When Cu8Mg (space group I4/mmm, tetragonal) (at the lattice parameters of MgZn8) is calculated with PBEsol, the calculated electronic band gap is 0.0 eV. We ran optPBE-vdW on AlMn2 (space group I4/mmm, tetragonal) (remark: without LO-TO splitting) and found that its highest Γ-point phonon frequency is 368 cm-1.